{"formula": "Zn5Ag3Al4", "sg": "No. 8", "xc": "r2SCAN", "remark": "doubtful: the cell and its end members may not have kept one structure", "alloy formation enthalpy from the Cmcm parent compounds Ag2Al and Zn2Al [meV/atom]": -9.011}